Calculated properties

## MnFeCu2Te4 [P-42m]
WC results
remark: not the ground state; doubtful: the cell and its end members may not have kept one structure
mixing energy relative to MnCu3Te4 and MnFe3Te4 in the P-43m structure: -16.95 meV/atom